Simulation summary

[ωB97X-D3(BJ)] product complex of the gas-phase protolysis MgCp2 + HI → MgCpI + CpH, spin-zero state: H–C distance (bond formed in the reaction) = 1.10 Å, Mayer bond order of the H–C bond formed in the reaction = 0.90
[ωB97X-D3(BJ)] reactant complex of the gas-phase protolysis Pt(CH3)2CpCl + HCl → Pt(CH3)CpCl2 + CH4, spin-zero state: H–C distance (bond formed in the reaction) = 3.24 Å, Mayer bond order of the H–C bond formed in the reaction = 0.00
[ωB97X-D3(BJ)] first-order saddle point on the gas-phase protolysis pathway from Zn(C2H5)(NH2) + NH3 to Zn(NH2)2 + C2H6, on the singlet surface: length of the developing hydrogen–carbon bond = 1.45 Å, Mayer bond index for the forming H-C bond = 0.43
[ωB97X-D3(BJ)] transition state of the gas-phase protolysis InCp + HBr → InBr + CpH, on the singlet surface: length of the developing hydrogen–carbon bond = 1.57 Å, Mayer bond index for the forming H-C bond = 0.29
[ωB97X-D3(BJ)] the transition state of the gas-phase protolysis Sn(CH3)I3 + HI → SnI4 + CH4, singlet path: length of the developing hydrogen–carbon bond = 1.39 Å, Mayer bond index for the forming H-C bond = 0.36
[ωB97X-D3(BJ)] reactant complex of the gas-phase protolysis SiF(CH3)2(N(CH3)2) + HF → SiF2(CH3)(N(CH3)2) + CH4, spin-zero state: H–C distance (bond formed in the reaction) = 3.15 Å, Mayer bond order of the H–C bond formed in the reaction = 0.00
[ωB97X-D3(BJ)] the gas-phase protolysis Si(CH3)2(N(CH3)2)(OH) + H2O → Si(CH3)(N(CH3)2)(OH)2 + CH4: r(H–C) for the bond formed in the second product = 1.10 Å, Mayer bond order (MBO) of the newly formed H–C bond in the second product = 1.00
[ωB97X-D3(BJ)] first-order saddle point on the gas-phase protolysis pathway from SiHCl2CH3 + HCl to SiHCl3 + CH4, on the singlet surface: length of the developing hydrogen–carbon bond = 1.25 Å, Mayer bond index for the forming H-C bond = 0.48
[ωB97X-D3(BJ)] transition state of the gas-phase reaction Ru(C2H5)Cp(CO)2 + Si(OH)(OSiH3)3 → Ru(OSi(OSiH3)3)Cp(CO)2 + C2H6, singlet path, step 1 of 2; second reactant: a molecular model of a lone silanol; surface modeled: silica: H–C distance (bond formed in the reaction) = 1.28 Å, Mayer bond order of the H–C bond formed in the reaction = 0.50
[ωB97X-D3(BJ)] pre-reaction complex of the gas-phase protolysis Al(C2H5)2Cl + HCl → Al(C2H5)Cl2 + C2H6, spin-zero state: H–C distance (bond formed in the reaction) = 3.90 Å, Mayer bond order of the H–C bond formed in the reaction = 0.00
[ωB97X-D3(BJ)] reactant complex of the gas-phase protolysis SiCl(CH3)2(N(CH3)2) + HCl → SiCl2(CH3)(N(CH3)2) + CH4, spin-zero state: H–C distance (bond formed in the reaction) = 3.18 Å, Mayer bond order of the H–C bond formed in the reaction = 0.00